| Compound | Functional | Remark | Adsorption energy (negative if bound) [eV] | Formation energy (against HF(g), BH3(g) and H2(g)) [eV] |
|---|---|---|---|---|
| BF3 on Mo(321) | rev-vdW-DF2 | this method missed its lab check | -0.76 | -4.91 |